We ran HSE06 on r2SCAN geometries on a Ga atom (neighbours O at 1.83, 1.90, 2.06 and 2.10 Å; nearest metal Ga at 2.76 Å; 1.48 Å from the defect) with the most spin in its sphere at an O vacancy (charge +1; the missing O was bonded to 3 Ga; nearest metals Ga at 1.5 Å, Ga at 1.9 Å, Ga at 2.2 Å, Ga at 3.2 Å and Ga at 3.6 Å) in a-GaZnO (Ga:Zn = 5:1) (remark: not checked against measurements; a learned potential made the glass; this method's Ga and In couplings were 30 to 70% too small in two measured radicals; the isotropic part lacks core polarization; this form is never the stable one in HSE06) and found that its ⁶⁹Ga isotropic hyperfine coupling constant is 1527 MHz, its principal value of A(⁶⁹Ga) with the smallest magnitude is 1476 MHz, its principal ⁶⁹Ga HFCC (middle in magnitude) is 1479 MHz and its largest-magnitude principal value of the ⁶⁹Ga hyperfine tensor is 1625 MHz.
We ran r2SCAN+rVV10 on aniline adsorbed on bare monoclinic HfO2(-111) (coverage 0.76 per nm², intact) and found that its deformation energy of the substrate is 0.26 eV, its distortion energy of the adsorbate, E_dist,ads is 0.11 eV, its adsorbate-surface interaction energy E_int at the adsorbed geometry is -2.16 eV and its dispersion component of the adsorption energy from the nonlocal correlation functional is -0.55 eV.
We ran PBEsol + defect scattering theory on an interstitial carbon atom (Cᵢ) in cubic CoSi (cobalt monosilicide) in P2₁3 (remark: not checked against measurements; only the initial slope, as a whole at.% may add far less; may not be converged with the cell's size) and found that its residual resistivity per atomic percent in the dilute limit is 352 μΩ cm per at.%.
We ran scalar-relativistic PBE0 on the chlorine–lutetium neutral-atom pair in isolation (lowest electronic state found, head-on collision, by centre-of-mass energy) (remark: not checked against measurements) and found that its minimum approach distance at an energy of 1 eV is 1.734 Å, its minimum approach distance at an energy of 3 eV is 1.678 Å, its minimum approach distance at an energy of 10 eV is 1.542 Å, its minimum approach distance at an energy of 30 eV is 1.335 Å, its minimum approach distance at an energy of 100 eV is 1.055 Å and its minimum approach distance at an energy of 300 eV is 0.816 Å.